Simulation summary

Ba1 Ca1 Cu2 in #38 by DFT-r2SCAN → average volume per atom 28.5 Å³ per atom
Co1 Ge4 Mn4 Ni3 in #6 by DFT-r2SCAN → C44 56.6 GPa, C55 55.1 GPa, C66 65.8 GPa, C15 -0.1 GPa, C25 6.0 GPa, C35 1.0 GPa
Ca4PtAu in C2/c by DFT-r2SCAN → average volume per atom 29.0 Å³ per atom
Al2 Pd8 Sc1 in #71 by DFT-r2SCAN → average volume per atom 15.3 Å³ per atom